Simulation summary

- O-doped wurtzite Al0.75Sc0.25N with O on 6.25% of anion sites and charge-compensating vacancies on 2.08% of cation sites, film orientation (0001), +2% biaxial strain, Al35Sc12N45O3 simulation cell, one quasi-random structure: DFT-PBEsol (remark: the same calculation in r2SCAN+rVV10 missed its lab check) electromechanical coupling factor kt² 26.2 %
- OsAl [Pm-3m, #221], one F atom captured by the Os monovacancy, F in 2-fold Al coordination: r²SCAN+rVV10 on rescaled r²SCAN geometries (remark: not checked against measurements) vacancy trapping energy of interstitial fluorine neglecting zero-point energy (positive when trapping is favorable) 3.28 eV, F–vacancy binding energy (relative to interstitial F, positive for attraction, with r2SCAN ZPE correction) 3.31 eV